Calculated properties

a tetragonal MgF₂ (100)/cubic NaF (100) junction was studied in r2SCAN+rVV10, where its work of separation equals 0.266 J/m², its shortest distance across equals 2.03 Å and its interface dipole equals 1.80 eV.
Fm-3m Ag(111) on P-3m1 HfSe2(0001) was studied in r2SCAN+rVV10 (remark: this method failed a lab check: work of separation), where its work of separation equals 0.742 J/m².